| formula | space group | case | theory | remark | result |
|---|---|---|---|---|---|
| a-In–Ga–Zn–O with cation ratio In:Ga:Zn = 2:1:2 | - | In atom (bonded to 5 O; 3.41 Å from the defect) at an O vacancy with one H 3.5 Å away (charge -1; as H on metal; the missing O was bonded to 1 In, 1 Ga and 1 Zn; the metals nearest to the vacant site are Zn at 1.7 Å, In at 1.9 Å, In at 2.4 Å, Zn at 3.3 Å and In at 3.4 Å) | LAK on r2SCAN geometries | such values missed their lab check, which had only other elements; a learned potential made the glass; it may ionize in a larger cell; metals trap two of the electrons, and in HSE06 such forms are almost never as stable as charge +1 | ¹¹⁵In quadrupolar coupling constant C_Q 181 MHz |
| Si2CN4 | #41 | Mo_C | r2SCAN with HSE06 band edges | less sure for a partly filled d or f shell; a charge may not be stable; an unsure finite-size correction; the carriers may be the host's own; the host's gap may be too narrow | (4-/3-) level relative to the valence band maximum 5.71 eV; (4-/3-) level's depth below the conduction band minimum 0.07 eV |
| uncoated AlN(10-10) substrate | - | ordered monolayer of the thiol C12H10S (R-SH → RS* + H*, R = biphenyl-4-yl, H* on a surface anion), 2.59 molecules per nm², 2 per cell | optB88-vdW on rev-vdW-DF2 geometries | not checked against measurements | energy of reaction per attached molecule starting from the unfunctionalised substrate and the gas (negative if downhill) -3.98 eV |
| the gas-phase dissociative ionization e⁻ + CuCp(N2) → Cu(N2)⁺ + Cp + 2 e⁻ | - | - | CCSD(T)//ωB97X-D3(BJ) | not checked against measurements; a large triples correction | 0 K thermochemical limit for the reaction 10.49 eV |
| α-cristobalite SiO2(101) with 4.9 single silanols per nm² | - | band of the bend of CH bonded to two C and Ir (mixed with the skeletal bend at CH bonded to two C and Ir; rock of CH2 bonded to two C; the 5th highest in wavenumber of 5 such; one mode per cell) at the reacting site after the step O-H* + Ir(MeCp)(chd) → O-Ir(chd)* + MeCpH (chd = 1,3-cyclohexadiene), 1.6 nm² cell | r2SCAN+rVV10 | not checked against measurements; the product may have lower forms | IR intensity per cell from the dynamic dipole normal to the surface 0.7 km/mol |
| vapor-phase SiHCl insertion into a bond of MoO2Cl2 producing MoO2(SiHCl2)Cl | - | - | collision theory for hard spheres 5 Å across | not checked against measurements; no saddle was found, and the real rate may be far lower; one step's saddle wasn't found in DFT; may be far slower at low pressure | log10 of an upper bound on the high-pressure-limit rate coefficient in cm³ molecule⁻¹ s⁻¹ at 100 °C -9.5; log10 of an upper bound on the high-pressure-limit rate coefficient in cm³ molecule⁻¹ s⁻¹ at 200 °C -9.4; log10 of an upper bound on the high-pressure-limit rate coefficient in cm³ molecule⁻¹ s⁻¹ at 300 °C -9.4; log10 of an upper bound on the high-pressure-limit rate coefficient in cm³ molecule⁻¹ s⁻¹ at 400 °C -9.4 |
| aqueous cleavage of the Si-O bond of Si(OH)2-O in the ring Si(OH)2O(SiH2O)4 (a cluster model of SiO2) by F⁻ with NH4⁺ | - | 3 further explicit waters, etchant at 1 mol/L, its parts already together, associative path | ωB97M-V/SMD//B3LYP-D4 | this method missed its lab check | electronic energy of the entrance-channel complex relative to the separated-reactant asymptote -66.1 kJ/mol; electronic energy of TS1 (Si–F bond formation) relative to the isolated reactants -42.7 kJ/mol; relative electronic energy of the adduct intermediate (separated reactants set to zero) -60.6 kJ/mol; TS2 electronic energy (Si-O bond breaks, vs. free reactants) -21.0 kJ/mol; E_el(product complex) − E_el(separated reactants) -43.4 kJ/mol |
| the gas-phase protolysis WOF3I + HI → WOF2I2 + HF | - | - | PBE0-D3(BJ)//ωB97X-D3(BJ) | the same calculation in ωB97M-V missed its lab check on transition metals' reaction enthalpies | reaction enthalpy ΔH_r (298 K) 19.6 kJ/mol |
| additional B atom in a-Ta36Si14N50 | - | in one cell, at the highest saddle of the easiest endless path, with nearby atoms N 1.42, Si 1.94, Si 2.14, Ta 2.51, Ta 2.96 Å away | r²SCAN | a learned potential made the glass | net Bader charge of the boron atom 0.07 e; approximate V̄_B per atom 3.7 Å^3; maximum host-atom displacement (Si atom) 0.41 angstrom |
| a-GaZnO (Ga:Zn = 1:1) | - | Ga atom (neighbours O at 1.83, 1.83, 1.86 and 1.86 Å; nearest metal Ga at 3.05 Å; 4.16 Å from the defect) at an O vacancy with one H 3.2 Å away (charge 0; as H on metal; the missing O was bonded to 2 Ga and 1 Zn; the metals nearest to the vacant site are Ga at 1.6 Å, Zn at 1.7 Å, Zn at 2.6 Å, Ga at 3.1 Å and Ga at 3.2 Å) | LAK on r2SCAN geometries | a learned potential made the glass; this form is never the stable one in HSE06 | s-orbital spin population in the atom's PAW sphere 0.002 electrons; p component of the local spin magnetization in the PAW sphere 0.002 electrons; d spin density integrated over the atom's PAW sphere 0.001 electrons |
| product complex of the gas-phase ligand exchange Cu(acac)2 + AlI3 → Cu(acac)I + Al(acac)I2 | - | doublet; acac: acetylacetonate | PW6B95-D3(BJ)//ωB97X-D3(BJ) | not checked against measurements | relative enthalpy at 298 K (vs. separated reactants) -190.5 kJ/mol |
| TaBr5 on Si-precovered (11.8 nm⁻²), Si-terminated TaSi2(10-12) | - | 1.53 nm² cell | r2SCAN+rVV10//rev-vdW-DF2 | the same calculation in rev-vdW-DF2 missed its lab check on clean surfaces | binding energy to the surface (negative if bound) -1.66 eV |
| amorphous In-Ga oxide (In:Ga = 1:2) | - | O atom (bonded to 1 In and 2 Ga; 3.53 Å from the defect) at interstitial H (charge -1; as H on metal; nearest metals Ga at 1.8 Å, In at 2.1 Å, In at 2.4 Å, In at 3.3 Å and Ga at 3.5 Å) | r²SCAN | not checked against measurements; a learned potential made the glass; usually not the lowest form at this charge; includes a lasting rearrangement of the glass; without the cell's charged background, about 0.2 eV higher per unit of positive charge; with the core hole its sign may differ | initial-state O 1s core-level binding energy shift relative to the O average in the defect-free film -0.35 eV; defect-induced initial-state shift in the O 1s binding energy of the same atom -0.12 eV |
| amorphous Al2O3/amorphous InGaZnO4 heterostructure | - | O atom (bonded to 3 Al at 1.77 to 1.95 Å; 2.9 Å from the defect's centre; 2.7 Å into the amorphous Al2O3 from the interface) at an O vacancy with added S (charge 0; 5.3 Å into the amorphous Al2O3 from the interface) in a stack | r2SCAN ΔSCF on HSE06 geometries | atoms' shifts narrowly missed their lab check; one small model of the interface | O 1s binding energy shift with respect to the same atom without the defect -0.23 eV |
| monoclinic Ga2O3 | - | Si_Ga–Zn_Ga center, charge +1, spin 1/2, on the Ga site with 4 O at a mean 1.84 Å and the Ga site with 4 O at a mean 1.84 Å, about C1 symmetry, nucleus: O with 3 Ga at 1.87 to 2.01 Å, 2.4 Å from the atom with the most spin | HSE | - | integrated p spin density inside the atomic PAW sphere 0.194 electrons |
| (La, V) co-doped monoclinic ZrO2 (P21/c) with 9.38% La and 9.38% V on the cation sites | - | stress-free, one quasi-random Zr26La3V3O64 cell | DFT-LDA | not checked against measurements | direction-averaged optical permittivity 5.66 |